{"formula": "Cu2O(111) (clean surface)", "case": "surface Cu atom (bonded to O; 1.1 Å below the adsorbate-free surface's top heavy atom; one of 2 alike) beside reacted NF3 (split into NO (with O from the slab, with no bond to the surface) and 3 × F (on Cu)), coverage 0.81 per nm²", "xc": "r2SCAN ΔSCF on r2SCAN+rVV10 geometries", "remark": "its lab check passed, but had no case like this; another termination may be more stable; the surface is metastable, as it has a lower form; includes a rearrangement of the slab; other products may be lower; less sure, as electrons probably drifted into a level that the hole pulls down; less sure for a transition metal in a compound", "core-level Cu 2p3/2 binding-energy shift (relative to the substrate's own line) [eV]": -0.17, "final-state (screening) part of the Cu 2p3/2 shift (relative to the substrate's own line) [eV]": -0.02}